Simulation summary

| Formula | Symmetry | Case | Theory | Result | lab value |
|---|---|---|---|---|---|
| Tl2HfBr5I | I4mm | - | rev-vdW-DF2 | energy at which optical absorption first reaches 10 per micrometre 2.827 eV; R at 589 nm 19.93 %; RI at 589 nm 2.613; optical constant k at λ = 589 nm 0.000; RI at 193 nm 1.591; optical constant k at λ = 193 nm 1.393 | - |
| tetragonal Zn₅OTe₄ | I4̄, #82 | - | HSE06 hybrid DFT | energy at which optical absorption first reaches 10 per micrometre 2.652 eV; R at 589 nm 24.80 %; RI at 589 nm 2.974; optical constant k at λ = 589 nm 0.160; RI at 193 nm 1.880; optical constant k at λ = 193 nm 2.236 | - |
| PbMgSe2 | Pmc21 | - | GGA-PBEsol | energy at which optical absorption first reaches 10 per micrometre 2.177 eV; R at 589 nm 35.72 %; RI at 589 nm 3.951; optical constant k at λ = 589 nm 0.271; RI at 193 nm 1.484; optical constant k at λ = 193 nm 1.937 | - |
| O | P42/mnm | at 4 GPa | SOGGA | energy at which optical absorption first reaches 10 per micrometre 6.034 eV; R at 589 nm 4.243 %; RI at 589 nm 1.519; optical constant k at λ = 589 nm 0.000; RI at 193 nm 2.005; optical constant k at λ = 193 nm 0.611 | O2 (solid) at ambient pressure: refractive index 1.25 (4 K) |
| HP-clinoenstatite magnesium metasilicate | - | under biaxial strain of -1% in the (100) plane | DD-RSH-CAM | energy at which optical absorption first reaches 10 per micrometre 10.42 eV; R at 589 nm 4.599 %; RI at 589 nm 1.546; optical constant k at λ = 589 nm 0.000; RI at 193 nm 1.619; optical constant k at λ = 193 nm 0.000 | unstrained MgSiO3 (clinoenstatite, P21/c): refractive index 1.66 (at 589 nm) |
| CsKSeF6 | P312 | - | DD-RSH-CAM | energy at which optical absorption first reaches 10 per micrometre 8.952 eV; R at 589 nm 2.885 %; RI at 589 nm 1.409; optical constant k at λ = 589 nm 0.000; RI at 193 nm 1.513; optical constant k at λ = 193 nm 0.000 | - |
| alpha-PbO2-type SnO2 | Pbcn | -2.4% uniaxial strain along [001] | HSEsol | energy at which optical absorption first reaches 10 per micrometre 5.009 eV; R at 589 nm 10.24 %; RI at 589 nm 1.941; optical constant k at λ = 589 nm 0.000; RI at 193 nm 2.161; optical constant k at λ = 193 nm 0.357 | unstrained SnO2 (rutile, P42/mnm): refractive index 2.006 |
| rhombohedral SrPbPBr | R3m, #160 | - | HSE06 hybrid DFT | energy at which optical absorption first reaches 10 per micrometre 2.796 eV; R at 589 nm 24.99 %; RI at 589 nm 2.999; optical constant k at λ = 589 nm 0.035; RI at 193 nm 1.354; optical constant k at λ = 193 nm 1.897 | - |
| CS2 | Cmce | at 2 GPa | rev-vdW-DF2 | energy at which optical absorption first reaches 10 per micrometre 2.638 eV; R at 589 nm 26.25 %; RI at 589 nm 3.101; optical constant k at λ = 589 nm 0.000; RI at 193 nm 1.702; optical constant k at λ = 193 nm 0.268 | - |
| rhombohedral CdNaF₃ | R3c, #161 | uniaxial strain ε = +2% along [112̄0] | LAK | energy at which optical absorption first reaches 10 per micrometre 5.505 eV; R at 589 nm 3.381 %; RI at 589 nm 1.451; optical constant k at λ = 589 nm 0.000; RI at 193 nm 1.596; optical constant k at λ = 193 nm 0.269 | - |
| NiAs-type barium oxide | - | - | r2SCAN meta-GGA | energy at which optical absorption first reaches 10 per micrometre 4.125 eV; R at 589 nm 13.32 %; RI at 589 nm 2.150; optical constant k at λ = 589 nm 0.000; RI at 193 nm 2.283 | BaO (cubic, Fm-3m): refractive index 1.9841 (single crystal, at 589 nm, 298 K) |
| orthorhombic BiAlSe | Pnma, #62 | - | GGA-PBEsol | energy at which optical absorption first reaches 10 per micrometre 1.479 eV; R at 589 nm 45.25 %; RI at 193 nm 1.248; optical constant k at λ = 193 nm 2.115 | - |
| Xe | Im-3m | at 1 GPa | HSE06+D3 | energy at which optical absorption first reaches 10 per micrometre 8.213 eV; R at 589 nm 4.876 %; RI at 589 nm 1.567; optical constant k at λ = 589 nm 0.000; RI at 193 nm 1.774; optical constant k at λ = 193 nm 0.000 | Xe (solid, Fm-3m) at ambient pressure: refractive index 1.443 (at 546.1 nm, solid at the triple point) |
| orthorhombic ordered In₀.₆Al₀.₄As₀.₂Sb₀.₈ | Imm2, #44 | using the In₃Ga₂AsSb₄ cell parameters | GGA-PBEsol | energy at which optical absorption first reaches 10 per micrometre 1.417 eV; R at 589 nm 42.31 %; RI at 589 nm 4.130; optical constant k at λ = 589 nm 1.522; RI at 193 nm 0.720; optical constant k at λ = 193 nm 2.129 | - |
| monoclinic BaGeAs₂O₈ | C2/m, #12 | - | HSE12 | energy at which optical absorption first reaches 10 per micrometre 6.811 eV; R at 589 nm 7.041 %; RI at 589 nm 1.722; optical constant k at λ = 589 nm 0.000; RI at 193 nm 2.011; optical constant k at λ = 193 nm 0.055 | - |
| monoclinic BiGaAg₂GeO₆ | C2, #5 | - | r2SCAN meta-GGA | energy at which optical absorption first reaches 10 per micrometre 3.078 eV; R at 589 nm 16.33 %; RI at 589 nm 2.356; optical constant k at λ = 589 nm 0.000; RI at 193 nm 1.851; optical constant k at λ = 193 nm 1.322 | - |